Ni2Pd2SiGe3 (space group Pm) (1 + 1 superlattice) was studied in DFT (r2SCAN), where its average distance d$_{avg}$ from Ni to the 10 nearest atoms equals 2.588 Å and its average distance d$_{avg}$ from Pd to the 10 nearest atoms equals 2.687 Å.